First-principles data

crystal  case  method  remark  result
the reaction CHNH2* → CHNH* + H* on Al/Cu-terminated θ-CuAl2(101)  -  r²SCAN+rVV10//rev-vdW-DF2  not checked against measurements  reaction energy with each species adsorbed separately -0.37 eV
surface reaction CC(O)CC(O)O_ads → OC(O)CCO_ads + C_ads over Ir(100)  -  r²SCAN+rVV10//rev-vdW-DF2  not checked against measurements  reaction energy with each species adsorbed separately -0.35 eV
the reaction SiClF3* → SiClF2* + F* on Si-terminated ZrSi2(021) (axes c < a < b)  -  RPBE//rev-vdW-DF2  not checked against measurements  reaction energy with each species adsorbed separately -0.43 eV
dissociation of Al(Me-amd)(C2H5)* into Al(C2H5)* and Me-amd* on Ni2Al3(10-11) with Al termination  Me-amd: N,N'-dimethylacetamidinate  optB88-vdW//rev-vdW-DF2  this method puts whole depositions too far uphill  reaction energy with each species adsorbed separately 0.06 eV
amorphous TeO2  reaction Te-O + H2O → Te-OH + H-O of one molecule with one Te-O bond, lowest found in a search over such bonds  r²SCAN on r²SCAN+rVV10 geometries  the same calculation in r2SCAN+rVV10 missed its lab check on reaction energies; a learned potential made the glass; the attacked bond doesn't fully break  energy of the product minus that of the free molecule plus the empty glass -0.44 eV
amorphous SiO2 (OH/Si = 1/6, modeled as Si36O75H6)  reaction Si-O + CH3OH → Si-OCH3 + H-O of one molecule with one Si-O bond, lowest value found among bonds of this type  PBE0-D3(BJ) on r²SCAN+rVV10 geometries  the same calculation in r2SCAN+rVV10 missed its lab check on reaction energies; the glass is a bond-switching model  energy of the product minus that of the free molecule plus the empty glass -0.62 eV
amorphous organosilica (SiCOH) with a quarter of its siloxane linkages replaced by Si-CH2-Si (represented by Si32C16O48H32)  reaction Si-C + HBr → Si-Br + H-C of one molecule with one Si-C bond, lowest value found among bonds of this type  r²SCAN+rVV10  this method missed its lab check on reaction energies; the glass is a bond-switching model  energy of the product minus that of the free molecule plus the empty glass -1.13 eV
CH3CH(CH3)NC(CH)NCH(CH3)CH3(a) → CH3CH(CH3)NC(C)NCH(CH3)CH3(a) + H(a) on CoSi2(110)-Co/Si  -  RPBE//rev-vdW-DF2  not checked against measurements  reaction energy with each species adsorbed separately -0.03 eV
decomposition of adsorbed SiF3 to adsorbed SiF2 and adsorbed F on silicon-terminated HfSi(210) (indexed with b < c < a)  -  rev-vdW-DF2  not checked against measurements  reaction energy with each species adsorbed separately 0.00 eV
surface reaction SiH2I2* → SiHI2* + H* on nickel-terminated δ-Ni2Si(100) (axes b < a < c) precovered with 5.7 iodine atoms/nm²  surface cell area 1.05 nm²  rev-vdW-DF2  not checked against measurements; an adsorbed state may be short-lived  reaction energy with each species adsorbed separately -0.40 eV
the reaction NiCl2* + H* → NiCl* + HCl* on Si-terminated NiSi2(111) precovered with 7.8 H per nm²  1.15 nm² cell  optB88-vdW//rev-vdW-DF2  this method puts whole depositions too far uphill; the layer rearranges into a higher form than its reference, and a lower one may exist; it may split as it lands; an adsorbed state may be short-lived  reaction energy with each species adsorbed separately 0.20 eV
the reaction SiH2F* → SiH2* + F* on Ni/Si-terminated NiSi(010) (axes b < a < c)  -  optB88-vdW//rev-vdW-DF2  not checked against measurements; a bond is so stretched that an adsorbate may be little more than its pieces  reaction energy with each species adsorbed separately -0.64 eV